AlH3 adsorbed on Ni(111) was studied in RPBE//rev-vdW-DF2 (remark: the same calculation in rev-vdW-DF2 missed its lab check on binding energies), where its harmonic free energy of adsorption at 10 Pa (200 °C) equals -0.51 eV, its harmonic free energy of adsorption at 10 Pa (300 °C) equals -0.27 eV and its harmonic free energy of adsorption at 10 Pa (400 °C) equals -0.03 eV.